Calculations on ordered Sn0.2Ge0.1Si0.7 (#8) ((010) in-plane biaxial strain of -1%) with PBE yield a hole mass (harmonic mean over directions) of 0.157 m_e, an energy relative to the unstrained cell of 2.451 meV/atom and a mean in-plane stress, positive in tension of -1.656 GPa.

Calculations on ordered W0.5Mo0.5SeTe (#187) with PBE+D3(BJ) yield a volume of 21.9 Å³/atom.